At the DFT-r2SCAN level, NbAl$_2$C$_2$ [R-3m] shows a calculated band gap of 0.00 eV.
At the M06-SX level, TaTiNbAu [P4mm] shows a calculated band gap of 0.00 eV.
At the HISS level, CuSn$_4$ [Ccce] (+2% [010] uniaxial strain, lateral dimensions fixed) shows a calculated band gap of 0.00 eV.
According to evGW0@r2SCAN, K2NaH2F [Cm] has a calculated band gap of 6.54 eV.